Computed values

ordered Hf₀.₅Zr₀.₅TaSe₄ [Cm], I substituting for Se (site 6 of 8), 1 in every 16 substituted
functional: HSE12s
electronic DOS in a window of about ±0.4 eV centered on the Fermi energy: 0.287 states/eV per atom

NbCl₃I [C2/m], Se substituting for Cl (2-fold site), 1 in every 18 substituted
functional: HSE06+D3(BJ)
calculated gap between the highest occupied and lowest unoccupied levels: 0.676 eV
total magnetic moment per cell: 1 μ_B
highest spin moment of any atom: 0.593 μ_B

Cu₂HfSe₂Te (110) surface [C2/m], 7.7 Å slab
functional: PET-OMat-S (machine-learned potential)
surface formation energy: 0.44 J/m^2

Ti₄CuAl₃ [P3m1], Ga substituting for Al (next to 9 Al and 3 Cu), 1 in every 12 substituted
functional: r2SCAN
electronic DOS in a window of about ±0.4 eV centered on the Fermi energy: 0.810 states/eV per atom

Ca₂Pd₂Bi [C2/c]
functional: r2SCAN+SOC
E_f: -0.77 eV/atom

tetracobalt nitride (Co₄N) [Pm3̄m], Cl substituting for N, 1 in every 8 substituted
functional: PBEsol
remark: doubtful: a label or description may not fit the structure that was computed
average of the 6 shortest interatomic distances from the doping site: 2.236 Å

Mg₇Ga₄ [P6̄m2], Sn substituting for Ga (11-fold site), 1 in every 12 substituted
functional: PBEsol
electronic DOS in a window of about ±0.4 eV centered on the Fermi energy: 0.324 states/eV per atom

Cd₃S₂Se [P6₃mc]
functional: RS-DDH
calculated max. energy gap near EF: 1.762 eV
calculated gap between the highest occupied and lowest unoccupied levels: 1.762 eV